Computed values

With r²SCAN, we obtain for SrAu6Ge2 (P4/mmm) a bulk modulus of 96 GPa. With r²SCAN, we obtain for SrLa2MgCo (P4/mmm) a cell volume per atom of 31.4 Å³ per atom. With r²SCAN, we obtain for Ti$_6$Pd$_5$Sb (Cmmm, #65) a density of states at the Fermi energy including spin-orbit interaction of 0.74 per eV per atom. With r²SCAN, we obtain for KCa7Si3O12F3 (P31c) a main component V$_{zz}$ of the EFG tensor at K of -0.092 ×10²¹ V/m², a quadrupole asymmetry parameter for potassium of 0.00, a magnitude of C$_Q$(K) of 0.134 MHz, a position of the highest-frequency peak in the potassium NQR spectrum of 0.067 MHz, a main component V$_{zz}$ of the EFG tensor at Si of 1.06 ×10²¹ V/m² and a quadrupole asymmetry parameter for silicon of 0.35. With r²SCAN, we obtain for RbK2Pb2F7 (C2/m) a hole mass 2° off the a-axis of 1.8 m0, a hole effective mass along [010] of 2.2 m0 and a hole effective mass at 2 degrees from the direction perpendicular to the ab plane of 5.1 m0. With r2SCAN with spin–orbit coupling, we obtain for Na2ThUN4 (P2/m) a hole-band spin splitting of 0.00 meV, a VB spin-splitting coefficient α of 0.00 eV Å, a conduction-band spin splitting Δ$_c$ of 0.00 meV and a k-linear conduction-band spin-splitting coefficient of 0.00 eV Å. With r²SCAN, we obtain for Ti$_3$Mo (Immm, #71) a single-crystal elastic constant C44 of 51.4 GPa, a single-crystal elastic constant C55 of 57.8 GPa and a single-crystal elastic constant C66 of 48.0 GPa. With r2SCAN+rVV10 shifted to the HSE06 gap, we obtain for K2NaOCl (Amm2) a computed E$_{onset}$ − E$_g$ of 0.04 eV, an energy at which direct absorption first reaches 10 per micrometre of 5.44 eV, a direct-transition absorption coefficient α(589 nm) of 0.00 per μm and an ideal PCE at 0.5 μm absorber thickness (direct transitions only) of 7.1 %. With HSE, we obtain for SrIn$_2$P$_2$ (P2$_1$/m, #11) a computed electronic band gap of 1.00 eV. Calculations on SrAg2RuCl8 (P-1) with r2SCAN+rVV10 yield a VB1–VB2 splitting in the spin channel of the VBM of 0.00 eV. With r²SCAN, we obtain for Zr3Rh2PdZnAl2 (Amm2) a single-crystal elastic constant C44 of 62.2 GPa, a single-crystal elastic constant C55 of 79.0 GPa and a single-crystal elastic constant C66 of 71.4 GPa. With r²SCAN, we obtain for Sc4CoIr2Zn (R-3m) a Co-projected spin moment magnitude from a calculation with spin-orbit coupling of 1.45 μB. With r2SCAN+U shifted to the HSE06 gap, we obtain for CaMnO2Cl (C2/m) a refractive index at 589 nm at 39° to the c axis of 1.80, a refractive index at 589 nm for light polarized at 26° to a of 2.01 and a refractive index for 589 nm light polarised parallel to the b-axis of 2.03. With r²SCAN, we obtain for VPd$_6$Au$_3$ (P2$_1$/m, #11) a V 3d orbital occupancy per atom of 3.6, an occupied V 3d band centre relative to E$_F$ of -2.14 eV, a Pd 4d orbital occupancy per atom of 9.3, an occupied Pd 4d band centre relative to E$_F$ of -2.65 eV, an Au 5d orbital occupancy per atom of 9.7 and an occupied Au 5d band centre relative to E$_F$ of -4.12 eV. With r²SCAN, we obtain for SrZnSi (P6$_3$/mmc, #194) an unscreened plasma frequency of 2.38 eV, an rms electron group velocity at E$_F$ of 4.59 ×10⁵ m/s, a product of resistivity and mean free path of 43.6 ×10⁻¹⁶ Ω m², a minimum plasma frequency of 1.57 eV, a maximum plasma frequency of 2.69 eV and a ρλ along the most favorable axis of 36.2 ×10⁻¹⁶ Ω m². With r2SCAN+U, we obtain for K$_2$MnPO$_3$F$_4$ (P2$_1$/c, #14) a bulk modulus of 32 GPa. With r2SCAN+rVV10, we obtain for Sr$_2$InBi$_4$ (I4/mmm, #139) a strontium 4d density of states at the Fermi energy per eV per strontium atom of 0.20, an indium 5s density of states at the Fermi energy per eV per indium atom of 0.064, an indium 5p density of states at the Fermi energy per eV per indium atom of 0.15, a bismuth 6s density of states at the Fermi energy per eV per bismuth atom of 0.026 and a bismuth 6p density of states at the Fermi energy per eV per bismuth atom of 0.45. Calculations on Ti7Mn2 (C2/m) with r²SCAN yield a shortest Ti–Mn bond length of 2.47 angstrom. Calculations on CsSrPuBr$_6$ (P$\bar{3}$1c, #163) with r2SCAN+U yield a valence band edge splitting ΔE$_v$ between spin channels of 1.21 eV and a conduction band edge splitting ΔE$_c$ between spin channels of 1.71 eV. With r²SCAN, we obtain for UCrC$_2$ (Pnma, #62) a uranium 6d density of states at the Fermi energy per eV per uranium atom of 0.11, a uranium 5f density of states at the Fermi energy per eV per uranium atom of 1.04, a chromium 3d density of states at the Fermi energy per eV per chromium atom of 0.42 and a carbon 2p density of states at the Fermi energy per eV per carbon atom of 0.043. With r2SCAN+U, we obtain for Rb$_4$NaCe$_3$O$_8$ (R$\bar{3}$m, #166) a cell volume per atom of 18.1 Å³ per atom. With r²SCAN, we obtain for Zr$_2$AgGa$_2$ (C2/m, #12) a ρλ along the worst axis of 30.4 ×10⁻¹⁶ Ω m². With r²SCAN, we obtain for Ca$_3$Ag$_2$Sn (P4/mmm, #123) a spectral width of the hyperbolic regime of 0.00 eV and an average interband dielectric loss factor ε″ over the 800–2500 nm band of 17. With r²SCAN, we obtain for Ba6NiRh (R-3) a computed electronic band gap of 0.00 eV.